First-principles data

compound	space group	functional	computed energy band gap [eV]
K6CdO4	P63mc, No. 186	an optimally tuned hybrid with spin-orbit coupling	3.96